crystal  space group  theory  bulk modulus [GPa]
LiBe₂AlS₄  Pc, No. 7  r²SCAN  73